Simulation summary

- tetragonal Ru$_2$CoPtAl$_4$ (P4/mmm, #123): r²SCAN enthalpy of formation -0.81 eV per atom
- BaTiO2 (R3m): SevenNet-0 (machine-learned potential) bulk modulus K 68 GPa
- monoclinic SnGeSi$_2$O$_8$ (C2, #5): GGA-PBE calculated E$_{gap}$ 3.45 eV
- KNbO3 (Amm2): PBE0 (remark: doubtful: the cell may not be fully relaxed) calculated E$_{gap}$ 4.07 eV
- rhombohedral W$_6$Mo (R$\bar{3}$, #148), +1.5% biaxial strain in the (0001) plane: r²SCAN mean atomic volume 16.2 Å3/atom
- CsCl-type CoSi (Pm-3m): GGA-PBEsol density of states within about 0.2 eV of the Fermi energy 0.886 states/eV per atom, mean Fermi velocity ⟨v$_F$⟩ 2.544 10⁵ m/s, electron spin polarization in an energy window around E$_F$ -53.65 %, largest single-site spin moment (m$_{max}$) 0.482 Bohr magnetons
- Ba2ZrTiO6 (P4/mmm), +2% uniaxial strain along [001]: GGA-PBEsol strain energy per atom 4.164 meV per atom, applied uniaxial stress (σ > 0 for tension) 5.012 GPa
- orthorhombic HfGeSi$_2$O$_8$ (Imm2, #44), at 20 GPa: AM05 calculated direct gap E$_g$,dir 3.056 eV
- monoclinic Pb$_2$Sn$_2$S$_3$Se (Pm, #6): GGA-PBEsol lattice parameter a 7.185 Å, b 4.147 Å, c-axis lattice parameter 7.197 Å, mass density 6.793 g/cm^3, mean nearest-neighbour distance 2.879 Å, interaxial angle β in the conventional cell 109.5 °
- monoclinic WGeSi (Cm, #8), +2.4% uniaxial strain along [100]: GGA-PBEsol mean atomic volume 14.4 Å3/atom
- RhPt2Ni (P3m1), on the lattice of RhCo2Ni: r²SCAN total magnetic moment per atom 0.54 μ_B/atom
- orthorhombic VPtNi (Imm2, #44): RPBE mean atomic volume 13.4 Å3/atom
- tetragonal WO$_3$ (P4/ncc, #130): GGA-PBEsol relative total energy (P$\bar{4}$21m phase taken as zero) 2.80 meV per atom
- cubic Mn$_3$ZnC (Pm$\bar{3}$m, #221), spins alternating (111) planes: RPBE total magnetic moment per atom 0.00 μ_B/atom [experimental value: Mn3ZnC (perovskite, Pm-3m): saturation moment per atom = 0.6 μB]
- GeSb2Se2Te2, sheet, -2% uniaxial strain in its plane, at right angles to a shortest lattice vector: rVV10 hole effective mass (harmonic mean over directions) 0.464 m_0, strain energy per atom 2.102 meV per atom, σ$_{2D}$ (uniaxial, tensile positive) -1.567 N/m
- monoclinic Cs$_2$Cd$_2$Sb$_2$SeS$_5$ (Cm, #8): DFT-LDA hole effective mass (harmonic mean over directions) 0.611 m_0
- Li6CoMnN4 (I222): PET-OMat-S (machine-learned potential) Hill-averaged shear modulus G$_H$ 61.90 GPa, VRH Young's modulus 151.5 GPa, Poisson's ratio (Voigt–Reuss–Hill average) 0.224, longitudinal sound velocity v$_l$ (polycrystalline) 7.325 km s⁻¹, polycrystalline shear wave velocity 4.370 km s⁻¹, Debye temperature (elastic) 691.5 K
- tetragonal SrCaCu$_2$O$_4$ (I4/mmm, #139), +1% biaxial strain in the (001) plane, other dimensions held: GGA-PBE mean nearest-neighbour distance 2.131 Å, shortest O–X distance (X in the first shell) 1.978 Å, longest O bond length in the first coordination shell 1.978 Å
- rutile TiO$_2$, +2.4% biaxial strain in the (001) plane: GW (G0W0 from PBE) calculated E$_{gap}$ 3.20 eV [experimental value: unstrained TiO2 (rutile, P42/mnm): band gap = 3.0 eV (bulk)]
- hexagonal BaZrSi$_3$O$_9$ (P$\bar{6}$c2, #188): GGA-PBE hole effective mass (harmonic mean over directions) 2.574 m_0
- trigonal Ge$_3$Sn (P$\bar{3}$m1, #164), +1.6% biaxial strain in the (0001) plane: GGA-PBEsol mean atomic volume 26.3 Å3/atom
- hexagonal SrGaSn (P6$_3$/mmc, #194): PBEsol+D3(BJ) (remark: doubtful: it includes the strain energy of another functional's geometry) enthalpy of formation -0.62 eV per atom
- Ge2S2TeSe, sheet, +0.8% biaxial strain in its plane: MACE-MPA-0 (machine-learned potential) strain energy per atom 1.354 meV per atom, mean normal membrane stress (tension positive) 0.742 N/m
- tetragonal PtCoNiAl (P4mm, #99): GGA-PBEsol enthalpy of formation -0.31 eV per atom